- FO6U3 in C2/m: r2SCAN meta-GGA density 11.26 g cm⁻³, energy above the convex hull of competing phases 17 meV atom⁻¹, cohesive energy per atom 7.07 eV per atom
- BiBrO2Sr in C2/m: DFT (PBE) density 6.13 g cm⁻³, energy above the convex hull of competing phases 19 meV atom⁻¹, cohesive energy per atom 4.27 eV per atom
- C3H3S2Br in Cmcm: r²SCAN+D4 density 1.97 g cm⁻³, energy above the convex hull of competing phases 153 meV atom⁻¹
- TlFe2S2 in Cmmm: r²SCAN+rVV10 density 6.59 g cm⁻³, energy above the convex hull of competing phases 17 meV atom⁻¹, cohesive energy per atom 4.14 eV per atom, total density of states (TDOS) at EF 0.16 per eV per atom
- Mg2ZnN2 in P3m1: r2SCAN meta-GGA density 4.16 g cm⁻³, energy above the convex hull of competing phases 39 meV atom⁻¹, cohesive energy per atom 3.48 eV per atom
- Fe2Gd2O7Sr in I4/mmm: r²SCAN+U density 6.77 g cm⁻³, energy above the convex hull of competing phases 31 meV atom⁻¹
- BCl2KO3Zn2 in R32: r²SCAN+rVV10 density 2.73 g cm⁻³, energy above the convex hull of competing phases 12 meV atom⁻¹, cohesive energy per atom 4.48 eV per atom
- Ni6SiO8 in Fm-3m: r²SCAN+U density 5.94 g cm⁻³